DFT results

According to the study of a magnetic slab (r2SCAN), ordered CoSe₀.₅S₁.₅ (R-3, #148) has a calculated surface band gap in the insulating spin channel of 1.57 eV.